First-principles data

RPBE//rev-vdW-DF2 gives the reaction Si2H6* → 2 SiH3* on Rh(111) precovered with 2.5 Me-amd per nm² (1.57 nm² cell, Me-amd: N,N'-dimethylacetamidinate) (remark: it may split as it lands; the path may rise further; only an estimate, as no saddle converged; further bonds break past the saddle; the reactant is unbound in this method, so this means little) an activation barrier from the adsorbed reactant of 0.29 eV.
r²SCAN+rVV10//rev-vdW-DF2 gives the reaction Ir(EtCp)(chd)* → Ir(cyclo[CH2CHCHCHCHCH])(EtCp)* + H* on Ir(111) precovered with 3.7 NH per nm² (1.61 nm² cell, chd: 1,3-cyclohexadiene) (remark: the same calculation in rev-vdW-DF2 missed its lab check on clean surfaces' barriers; the layer has a lower arrangement that the search missed; the search may have missed a lower arrangement of the layer) an activation barrier from the adsorbed reactant of 0.93 eV.